crystal & case & functional & remark & result \\
\hline
HF/H$_{3}$O⁺-mediated cleavage of the Sn–N bond in aqueous solution (oxidised tin nitride surface modelled as a Sn(OH)$_{3}$-NHSn(OH)$_{3}$ cluster) & with 3 extra waters treated explicitly, 1 mol L⁻¹ preassembled etchant, metal first coordinates the incoming group & PBE0-D3(BJ)/SMD//B3LYP-D4 & this method missed its lab check; includes the metal's uptake of water; the metal may hold too few waters; forms with a further bridge, which can be much lower, were left out & reactant-complex free energy at 25 °C, referenced to the free reactants -98.5 kJ mol⁻¹; free energy of the Sn–F bond-forming transition state TS1 relative to the isolated reactants at 25 °C -78.4 kJ mol⁻¹; Gibbs energy with respect to the infinitely separated reactants of the intermediate with the bond intact and a new group other than water coordinated to the metal at 25 °C -145.7 kJ mol⁻¹; G(TS2) − G(separated reactants) for the Sn–N bond-breaking step at 25 °C -73.8 kJ mol⁻¹; Gibbs free energy of the product complex relative to the separated reactants at 25 °C -147.0 kJ mol⁻¹ \\
the aqueous oxidation of the Si-Si bond of Si(OH)3-SiH3 (a cluster model of silicon) by ClO⁻ & 3 further explicit waters, etchant at 1 mol/L, one-step oxidation & LC-ωPBE-D3(BJ)/SMD//B3LYP-D4 & this method missed its lab check & reactant-complex free energy at 25 °C, referenced to the free reactants 14.1 kJ mol⁻¹; Gibbs energy of the transition state relative to the separated reactants (2 Si-O bonds form, Si-Si breaks and O-Cl breaks, 25 °C) 43.5 kJ/mol; Gibbs free energy of the product complex relative to the separated reactants at 25 °C -506.6 kJ mol⁻¹ \\
H$_{3}$O⁺-mediated Si–N hydrolysis in the SiN_x cluster model Si(OH)$_{3}$-NH$_{2}$ in aqueous acid & extra explicit waters: 6, etchant: 1 M, mechanism: associative & r2SCAN-D4/SMD//B3LYP-D4 & this method missed its lab check & reactant-complex free energy at 25 °C, referenced to the free reactants -20.3 kJ mol⁻¹; free energy of the Si–O bond-forming transition state TS1 relative to the isolated reactants at 25 °C -0.5 kJ mol⁻¹; ΔG for forming the first intermediate, an adduct, from the separate reactants at 25 °C -21.6 kJ mol⁻¹; Gibbs free energy change from the separated reactants to the second intermediate, an adduct, at 25 °C -19.9 kJ mol⁻¹; Gibbs energy ΔG of the Si–N bond-breaking transition state TS3 at 25 °C referenced to infinitely separated reactants -0.9 kJ mol⁻¹; Gibbs free energy of the product complex relative to the separated reactants at 25 °C -85.8 kJ mol⁻¹ \\
aqueous cleavage of the Si-O bond of Si(OSiH3)2(SiH3)-OSiH3 (a cluster model of silicon's native oxide) by F⁻ & extra explicit waters: 3, etchant: 1 M, mechanism: associative & ωB97M-V/C-PCM//B3LYP-D4 & this method missed its lab check & reactant-complex free energy at 25 °C, referenced to the free reactants 48.4 kJ mol⁻¹; free energy ΔG of the reaction intermediate referenced to infinitely separated reactants (adduct, 25 °C) 24.5 kJ mol⁻¹; G(TS2) − G(separated reactants) for the Si–O bond-breaking step at 25 °C 67.7 kJ mol⁻¹; Gibbs free energy of the product complex relative to the separated reactants at 25 °C 30.8 kJ mol⁻¹ \\
oxidation of the Si-Ge bond in the SiGe cluster model SiH(GeH$_{3}$)(SiH$_{3}$)-GeH$_{3}$ by aqueous peracetic acid & 3 additional explicit water molecules, 1 M etchant, single-step oxidation & LC-ωPBE-D3(BJ)/SMD//B3LYP-D4 & this method missed its lab check & reactant-complex free energy at 25 °C, referenced to the free reactants 19.6 kJ mol⁻¹; Gibbs energy of the transition state relative to the separated reactants (Si-O forms, Ge-O forms, Si-Ge breaks, O-O breaks and H transfer, 25 °C) 143.9 kJ/mol; Gibbs free energy of the product complex relative to the separated reactants at 25 °C -386.9 kJ mol⁻¹ \\
Y-O bond scission by aqueous HF$_{2}$⁻ in Y(OH)$_{2}$(H$_{2}$O)-OSi(OH)$_{3}$ (a model cluster for Y silicate) & extra explicit waters: 3, etchant: 1 M, path: new group binds to the metal first & PBE0-D3(BJ)/SMD//B3LYP-D4 & this method missed its lab check; includes the metal's uptake of water; the metal may hold too few waters; forms with a further bridge, which can be much lower, were left out & reactant-complex free energy at 25 °C, referenced to the free reactants -59.4 kJ mol⁻¹; free energy of the Y–F bond-forming transition state TS1 relative to the isolated reactants at 25 °C -49.9 kJ mol⁻¹; G(first intermediate) − G(separated reactants) at 25 °C (intermediate with the bond intact and a new non-water group on the metal) -84.3 kJ mol⁻¹; ΔG(separated reactants → transition state 2) for forming the Y–F bond at 25 °C -64.3 kJ mol⁻¹; Gibbs free energy change at 25 °C from the separated reactants to the second intermediate, with the bond intact and a new non-water ligand on the metal center -99.4 kJ mol⁻¹; ΔG‡ of TS3 (step with 2 H transfers) with respect to the separated reactants at 25 °C -86.4 kJ mol⁻¹ \\
aqueous cleavage of the Si-O bond of Si(OH)3-OAs(OH)2 (a cluster model of arsenic-doped oxide) by water & in neat water with 3 additional explicit waters, associative route & PBE0-D3(BJ)/SMD//B3LYP-D4 & this method missed its lab check & reactant-complex free energy at 25 °C, referenced to the free reactants 0.8 kJ mol⁻¹; free energy of the Si–O bond-forming transition state TS1 relative to the isolated reactants at 25 °C 55.1 kJ mol⁻¹; ΔG for forming the first intermediate, an adduct, from the separate reactants at 25 °C 50.0 kJ mol⁻¹; Gibbs free energy change from the separated reactants to the second intermediate, an adduct, at 25 °C 70.1 kJ mol⁻¹; TS3 free energy vs. free reactants (H transfer with Si-O bond rupture, 25 °C) 72.8 kJ mol⁻¹; Gibbs free energy of the product complex relative to the separated reactants at 25 °C 5.4 kJ mol⁻¹ \\
the aqueous cleavage of the Si-N bond of Si(NHSiH3)2(OH)-NHSiH3 (a cluster model of silicon nitride) by water (helped by H2PO4⁻) & 3 further explicit waters, etchant at 1 mol/L, associative path & ωB97M-V/C-PCM//B3LYP-D4 & this method missed its lab check & reactant-complex free energy at 25 °C, referenced to the free reactants 19.8 kJ mol⁻¹; free energy of the Si–O bond-forming transition state TS1 relative to the isolated reactants at 25 °C 82.1 kJ mol⁻¹; ΔG for forming the first intermediate, an adduct, from the separate reactants at 25 °C 69.8 kJ mol⁻¹; free energy of the hydrogen-transfer transition state TS2 with respect to the isolated reactants at 25 °C 66.4 kJ mol⁻¹; Gibbs free energy change from the separated reactants to the second intermediate, an adduct, at 25 °C 41.7 kJ mol⁻¹; Gibbs free energy of the product complex relative to the separated reactants at 25 °C -19.2 kJ mol⁻¹ \\
reaction in which H$_{2}$O$_{2}$ oxidises the Ge–Ge bond of the germanium model fragment GeHF$_{2}$-GeH$_{3}$ in an aqueous medium & 1 M etchant, +3 explicit H2O, multi-step oxidation & PBE0-D3(BJ)/SMD//B3LYP-D4 & this method missed its lab check & reactant-complex free energy at 25 °C, referenced to the free reactants 25.3 kJ mol⁻¹; ΔG‡(TS1) relative to separated reactants (Ge–O formation + 2 H transfers, 25 °C) 56.2 kJ mol⁻¹; free energy ΔG of the reaction intermediate referenced to infinitely separated reactants (adduct, 25 °C) 44.5 kJ mol⁻¹; ΔG(25 °C) for separated reactants → TS2 (Ge–Ge and O–O cleavage with Ge–O formation and H transfer) 104.5 kJ mol⁻¹; Gibbs free energy of the product complex relative to the separated reactants at 25 °C -338.7 kJ mol⁻¹ \\
Si–N bond scission by aqueous HF/HCl in the SiN_x model cluster Si(OH)$_{3}$-N(SiH$_{3}$)$_{2}$ & 3 more waters included explicitly, 1 mol dm⁻³ etchant with its components already associated, proceeds associatively & ωB97M-V/SMD//B3LYP-D4 & this method missed its lab check & reactant-complex free energy at 25 °C, referenced to the free reactants 17.0 kJ mol⁻¹; relative Gibbs energy of TS1 (Si-F bond forming and H transfer, 25 °C, separated reactants taken as zero) 50.0 kJ mol⁻¹; free energy ΔG of the reaction intermediate referenced to infinitely separated reactants (adduct, 25 °C) -2.2 kJ mol⁻¹; G(TS2) − G(separated reactants) for the Si–N bond-breaking step at 25 °C -2.1 kJ mol⁻¹; Gibbs free energy of the product complex relative to the separated reactants at 25 °C -44.2 kJ mol⁻¹ \\
the aqueous cleavage of the Ga-O bond of GaF2(H2O)-OGa(OH)2(H2O) (a cluster model of Ga2O3) by F⁻ & 3 further explicit waters, etchant at 1 mol/L, a path on which the metal first binds the new group & ωB97M-V/C-PCM//B3LYP-D4 & this method missed its lab check; includes the metal's uptake of water; the metal may hold too few waters; forms with a further bridge, which can be much lower, were left out & reactant-complex free energy at 25 °C, referenced to the free reactants -26.3 kJ mol⁻¹; free energy of the Ga–F bond-forming transition state TS1 relative to the isolated reactants at 25 °C -6.9 kJ mol⁻¹; Gibbs energy with respect to the infinitely separated reactants of the intermediate with the bond intact and a new group other than water coordinated to the metal at 25 °C -57.5 kJ mol⁻¹; G(TS2) − G(separated reactants) for the Ga–O bond-breaking step at 25 °C -21.1 kJ mol⁻¹; Gibbs free energy of the product complex relative to the separated reactants at 25 °C -33.1 kJ mol⁻¹ \\
wet-etch step in which aqueous F⁻ together with NH$_{4}$⁺ breaks the Ge-Si bond of Ge(SiH$_{3}$)(OH)$_{2}$-SiH$_{3}$ (cluster model for SiGe) & 3 more waters included explicitly, 1 mol dm⁻³ etchant with its components already associated, proceeds associatively & PBE0-D3(BJ)/SMD//B3LYP-D4 & this method missed its lab check & reactant-complex free energy at 25 °C, referenced to the free reactants 10.0 kJ mol⁻¹; free energy of the Ge–F bond-forming transition state TS1 relative to the isolated reactants at 25 °C 32.9 kJ mol⁻¹; ΔG for forming the first intermediate, an adduct, from the separate reactants at 25 °C 29.2 kJ mol⁻¹; G(TS2) − G(separated reactants) for the Ge–Si bond-breaking step at 25 °C 125.3 kJ mol⁻¹; free energy of intermediate 2, with the bond cleaved and a new group on the centre, relative to the isolated reactants at 25 °C 117.8 kJ mol⁻¹; ΔG‡ of TS3 (step with 2 H transfers) with respect to the separated reactants at 25 °C 130.4 kJ mol⁻¹ \\
the aqueous cleavage of the Sn-N bond of Sn(OH)3-NHSn(OH)3 (a cluster model of the oxidised surface of a nitride of Sn) by OH⁻ & 3 further explicit waters, etchant at 1 mol/L, hydrolysis & LC-ωPBE-D3(BJ)/SMD//B3LYP-D4 & this method missed its lab check; includes the metal's uptake of water; the metal may hold too few waters; forms with a further bridge, which can be much lower, were left out & reactant-complex free energy at 25 °C, referenced to the free reactants -128.1 kJ mol⁻¹; free energy barrier to Sn–N bond breaking measured from the isolated reactants at 25 °C -73.8 kJ mol⁻¹; Gibbs free energy of the product complex relative to the separated reactants at 25 °C -127.1 kJ mol⁻¹ \\
wet-etch step in which aqueous OH⁻ breaks the In-As bond of the InAs cluster model InCl$_{2}$(H$_{2}$O)-AsH$_{2}$ & hydrolytic pathway, 1 M etchant, 3 added explicit waters & ωB97M-V/SMD//B3LYP-D4 & this method missed its lab check; includes the metal's uptake of water; the metal may hold too few waters & reactant-complex free energy at 25 °C, referenced to the free reactants -41.2 kJ mol⁻¹; Gibbs energy of the first transition state relative to the separated reactants (3 H transfers, 25 °C) 73.6 kJ/mol; G$_{INT}$ − ΣG(isolated reactants) at 25 °C for the intact-bond intermediate with nothing new on the metal apart from water 7.6 kJ mol⁻¹; G(TS2) − G(separated reactants) for the In–As bond-breaking step at 25 °C 8.2 kJ mol⁻¹; Gibbs free energy of the product complex relative to the separated reactants at 25 °C 1.1 kJ mol⁻¹ \\
Si-Si scission by OH⁻(aq) (Si model cluster: SiH$_{2}$(OH)-SiH$_{2}$F) & extra explicit waters: 3, etchant: 1 M, mechanism: associative & ωB97M-V/C-PCM//B3LYP-D4 & this method missed its lab check & reactant-complex free energy at 25 °C, referenced to the free reactants -14.1 kJ mol⁻¹; relative Gibbs energy of TS1 (Si-O bond forming and H transfer, 25 °C, separated reactants taken as zero) 26.2 kJ mol⁻¹; ΔG for forming the first intermediate, an adduct, from the separate reactants at 25 °C -16.9 kJ mol⁻¹; Gibbs energy change from the separated reactants to transition state 2 (Si–Si bond scission) at 25 °C 1.1 kJ mol⁻¹; free energy of intermediate 2, with the bond cleaved and a new group on the centre, relative to the isolated reactants at 25 °C -28.2 kJ mol⁻¹; Gibbs free energy of TS3 (H transfer) relative to the separated reactants at 25 °C -22.9 kJ mol⁻¹ \\
aqueous cleavage of the Si-O bond of Si(OSiH3)2(CH3)-OSiH3 (a cluster model of a low-k organosilicate) by NH2OH (by its O) & extra explicit waters: 3, etchant: 1 M, mechanism: associative & PBE0-D3(BJ)/SMD//B3LYP-D4 & this method missed its lab check & reactant-complex free energy at 25 °C, referenced to the free reactants 30.0 kJ mol⁻¹; free energy of the Si–O bond-forming transition state TS1 relative to the isolated reactants at 25 °C 57.3 kJ mol⁻¹; free energy ΔG of the reaction intermediate referenced to infinitely separated reactants (adduct, 25 °C) 54.1 kJ mol⁻¹; free energy of the second transition state (Si–O bond breaking and hydrogen transfer) with respect to the isolated reactants at 25 °C 94.0 kJ mol⁻¹; Gibbs free energy of the product complex relative to the separated reactants at 25 °C 50.3 kJ mol⁻¹ \\
the aqueous cleavage of the Si-B bond of Si(OH)3-BH3⁻ (a cluster model of boron-doped silicon) by HF & 3 further explicit waters, etchant at 1 mol/L, direct path with no adduct & PBE0-D3(BJ)/SMD//B3LYP-D4 & this method missed its lab check & reactant-complex free energy at 25 °C, referenced to the free reactants 8.6 kJ mol⁻¹; G$_{rel}$ of the first TS (H transfer) at 25 °C, referenced to the free reactants 68.6 kJ mol⁻¹; G(intermediate) − G(separated reactants) with the bond still intact at 25 °C 11.1 kJ mol⁻¹; Gibbs energy of the second transition state relative to the separated reactants (Si-F forms and Si-B breaks, 25 °C) 46.8 kJ/mol; Gibbs free energy of the product complex relative to the separated reactants at 25 °C -98.3 kJ mol⁻¹ \\
aqueous cleavage of the Si-H bond of Si(OSiH3)(SiH3)2-H (a cluster model of silicon's native oxide) by water & in neat water with 3 additional explicit waters, associative route & r2SCAN-D4/SMD//B3LYP-D4 & this method missed its lab check & reactant-complex free energy at 25 °C, referenced to the free reactants 23.2 kJ mol⁻¹; free energy ΔG of the reaction intermediate referenced to infinitely separated reactants (adduct, 25 °C) 82.4 kJ mol⁻¹; free energy of the second transition state (Si–H bond breaking and hydrogen transfer) with respect to the isolated reactants at 25 °C 73.7 kJ mol⁻¹; Gibbs free energy of the product complex relative to the separated reactants at 25 °C -63.4 kJ mol⁻¹ \\
cleavage of the Si(OH)F-Si backbond by HF$_{2}$⁻ in water on an edge of the H-capped Si10 cage model of Si(100) & extra explicit waters: 3, etchant: 1 M, mechanism: associative & PBE0-D3(BJ)/SMD//B3LYP-D4 & this method missed its lab check & reactant-complex free energy at 25 °C, referenced to the free reactants 12.8 kJ mol⁻¹; free energy of the Si–F bond-forming transition state TS1 relative to the isolated reactants at 25 °C 38.3 kJ mol⁻¹; ΔG for forming the first intermediate, an adduct, from the separate reactants at 25 °C 16.2 kJ mol⁻¹; Gibbs energy change from the separated reactants to transition state 2 (Si–Si bond scission) at 25 °C 37.8 kJ mol⁻¹; free energy of intermediate 2, with the bond cleaved and a new group on the centre, relative to the isolated reactants at 25 °C 27.0 kJ mol⁻¹; Gibbs free energy of TS3 (H transfer) relative to the separated reactants at 25 °C 30.9 kJ mol⁻¹ \\
aqueous-phase reaction of H2O with Si(OH)$_{3}$-SiH$_{3}$ (Si cluster model) that breaks the Si-Si bond & in neat water with 6 additional explicit waters, associative route & r2SCAN-D4/SMD//B3LYP-D4 & this method missed its lab check & reactant-complex free energy at 25 °C, referenced to the free reactants 3.7 kJ mol⁻¹; free energy ΔG of the reaction intermediate referenced to infinitely separated reactants (adduct, 25 °C) 62.7 kJ mol⁻¹; Gibbs free energy of TS2 (Si–Si cleavage and H transfer) relative to the separated reactants at 25 °C 82.0 kJ mol⁻¹; Gibbs free energy of the product complex relative to the separated reactants at 25 °C -105.6 kJ mol⁻¹ \\
Si-N bond breaking by H$_{3}$PO$_{4}$(aq) in a cluster model of polysilazane or H-rich silicon nitride (SiH$_{3}$-NHSiH$_{3}$) & 3 more waters included explicitly, 1 mol dm⁻³ etchant, proceeds directly with no adduct & ωB97M-V/C-PCM//B3LYP-D4 & this method missed its lab check & reactant-complex free energy at 25 °C, referenced to the free reactants 28.1 kJ mol⁻¹; relative free energy of the TS (Si-O formation and Si-N cleavage, separated reactants = 0, 25 °C) 55.3 kJ mol⁻¹; Gibbs free energy of the product complex relative to the separated reactants at 25 °C -24.1 kJ mol⁻¹ \\
the aqueous cleavage of the Ge-O bond of Ge(OH)3-OSiH3 (a cluster model of SiGe's oxide) by acetic acid & 3 further explicit waters, etchant at 1 mol/L, associative path & ωB97M-V/SMD//B3LYP-D4 & this method missed its lab check & reactant-complex free energy at 25 °C, referenced to the free reactants 20.8 kJ mol⁻¹; ΔG for forming the first intermediate, an adduct, from the separate reactants at 25 °C 38.5 kJ mol⁻¹; free energy of the hydrogen-transfer transition state TS2 with respect to the isolated reactants at 25 °C 53.2 kJ mol⁻¹; Gibbs free energy change from the separated reactants to the second intermediate, an adduct, at 25 °C 48.1 kJ mol⁻¹; Gibbs energy ΔG of the Ge–O bond-breaking transition state TS3 at 25 °C referenced to infinitely separated reactants 49.7 kJ mol⁻¹; Gibbs free energy of the product complex relative to the separated reactants at 25 °C 35.3 kJ mol⁻¹ \\
the aqueous cleavage of the Si-Ge bond of Si(GeH3)3-GeH3 (a cluster model of SiGe) by HF & 3 further explicit waters, etchant at 1 mol/L, associative path & PBE0-D3(BJ)/SMD//B3LYP-D4 & this method missed its lab check & reactant-complex free energy at 25 °C, referenced to the free reactants 26.5 kJ mol⁻¹; ΔG‡(TS1) relative to separated reactants (Si–F formation + 2 H transfers, 25 °C) 106.0 kJ mol⁻¹; ΔG for forming the first intermediate, an adduct, from the separate reactants at 25 °C 91.8 kJ mol⁻¹; free energy of intermediate 2, with the bond cleaved and a new group on the centre, relative to the isolated reactants at 25 °C 114.7 kJ mol⁻¹; ΔG‡ of TS3 (step with 2 H transfers) with respect to the separated reactants at 25 °C 118.0 kJ mol⁻¹; Gibbs free energy of the product complex relative to the separated reactants at 25 °C 11.6 kJ mol⁻¹ \\
the aqueous cleavage of the Si-Ge bond of Si(GeH3)F2-GeH3 (a cluster model of SiGe) by F⁻ & 3 further explicit waters, etchant at 1 mol/L, associative path & PBE0-D3(BJ)/SMD//B3LYP-D4 & this method missed its lab check & reactant-complex free energy at 25 °C, referenced to the free reactants 35.2 kJ mol⁻¹; ΔG for forming the first intermediate, an adduct, from the separate reactants at 25 °C 0.6 kJ mol⁻¹; G(TS2) − G(separated reactants) for the Si–Ge bond-breaking step at 25 °C 47.6 kJ mol⁻¹; free energy of intermediate 2, with the bond cleaved and a new group on the centre, relative to the isolated reactants at 25 °C 41.0 kJ mol⁻¹; relative free energy ΔG of the bond-cleaved intermediate Int3 bearing a new group on the centre at 25 °C (separated reactants taken as zero) 23.9 kJ mol⁻¹; Gibbs energy ΔG of the 2-fold H-transfer transition state TS4 referenced to the separate reactants at 25 °C 22.8 kJ mol⁻¹ \\